Compound & Space group & System & Theory & Remark & Result & measured \\
\hline
Sr$_2$Ga$_2$Ge (010) & C2/m & 8.4 Å thick film & HSE06 & - & work function 3.33 eV & - \\
Sr$_2$Pt$_3$Zn$_6$ (10$\bar{1}$0) & P$\bar{6}$2m & 6.7 Å thick film & HSE06 & doubtful & density of states within about 0.2 eV of the Fermi level 0.352 states/eV per atom & - \\
NiB & Cmcm & (001) surface, 7.4 Å film & PBEsol & - & work function 5.26 eV & - \\
NbWS$_3$Te & Pmm2 & - & LDA & - & density of states within about 0.4 eV of the Fermi level 0.490 states/eV per atom & - \\
La3FeAu & C2/m & (010) surface, 7.7 Å film & HISS & - & density of states within about 0.2 eV of the Fermi level 0.686 states/eV per atom; spin polarisation near the Fermi level 1.82 %; largest spin moment on one atom 2.518 μB & - \\
DyNi2P2 & I4/mmm & - & r²SCAN & - & density of states within about 0.4 eV of the Fermi level 0.824 states/eV per atom; spin polarisation near the Fermi level -58.93 %; largest spin moment on one atom 4.822 μB & - \\
Y$_6$GeP$_2$Se$_3$ & P$\bar{1}$ & neutral antisite phosphorus on the selenium sublattice (site 2 of 2), 36-atom host supercell, chemical potentials taken from the elemental phases & r²SCAN & - & formation energy 0.51 eV & - \\
Sr$_3$Ag$_{11}$ & C2/m & calcium incorporated on the strontium sublattice (16-fold site), substitution level 1/6 & rMS-RPBEl & doubtful: it includes the strain energy of another functional's geometry & substitution energy -0.04 eV & - \\
chalcopyrite CuAlSe$_2$ & - & indium incorporated on the copper sublattice, doped with 25% indium & PBEsol+U & - & calculated widest gap near the Fermi level 0.538 eV; calculated gap between filled and empty levels 0.000 eV & undoped CuAlSe2 (I-42d): band gap 2.67 eV (direct) \\
Nb$_5$GaSn$_2$ (100) & C2/c & 10.6 Å thick film & PBEsol & - & surface energy 2.13 J/m2 & - \\
TiMoC & I4$_1$md & vanadium incorporated on the molybdenum sublattice, substitution level 1/10 & HSE06 & - & density of states within about 0.4 eV of the Fermi level 0.405 states/eV per atom & - \\
NiGaSn & F$\bar{4}$3m & silicon incorporated on the gallium sublattice, substitution level 1/8 & r²SCAN & - & lattice constant a 5.899 Å; mean distance from the doped site to its 4 nearest neighbours 2.483 Å; change in volume per atom -0.609 % & - \\
Zr$_2$NbAg (110) & P4/mmm & 7.2 Å thick film & PBEsol & - & surface energy 1.84 J/m2 & - \\
Zn$_2$SiO$_4$ phase II & - & sodium incorporated on the silicon sublattice, substitution level 1/6 & LC-ωPBE & doubtful & calculated widest gap near the Fermi level 3.569 eV & undoped Zn2SiO4 (willemite, R-3): band gap 5.4 eV \\
TaAs (10$\bar{1}$0) & P6$_3$/mmc & 11.6 Å thick film & r²SCAN & - & mean distance to the nearest neighbour 2.566 Å; distance between the film's outermost nuclei 10.94 Å; shortest distance between two atoms 2.488 Å & - \\
CaRhSi (100) & P4/nmm & 4.1 Å thick film & rev-vdW-DF2 & - & work function 3.28 eV & - \\
TaIrCoAl & R3m & neutral iridium vacancy, supercell size: 32 atoms & r²SCAN & - & calculated widest gap near the Fermi level 0.280 eV; calculated gap between filled and empty levels 0.000 eV & - \\
UNi$_2$As$_2$ (100) & P4/nmm & 4.1 Å thick film & PBEsol & - & net magnetic moment 0.30 μB/atom & - \\
CoPt$_2$Cu & - & (110)-oriented film, ca. 8 Å thick, outermost cobalt exchanged for rhodium & PBEsol & - & work function 5.32 eV & - \\
Ba$_2$Sr$_2$P$_2$O (100) & I4/mmm & 12.1 Å thick film & HSE06 & - & electron affinity 2.08 eV & - \\
TaNbRu & Fmm2 & - & optB86b-vdW & - & volume 16.5 Å³/atom & - \\
KTl & P6$_3$/mmc & - & PBEsol & - & formation energy -0.08 eV/atom & KTl (Cmce): formation enthalpy -13.5 kcal/mol (298 K) \\
VAl$_4$O$_7$ & Cmcm & titanium incorporated on the vanadium sublattice, substitution level 1/4 & PBEsol & - & substitution energy -1.03 eV & - \\
Y$_3$Ag$_2$Al$_7$ & C2/m & lead incorporated on the aluminum sublattice (6-fold site), substitution level 1/21 & r²SCAN & - & substitution energy 1.16 eV & - \\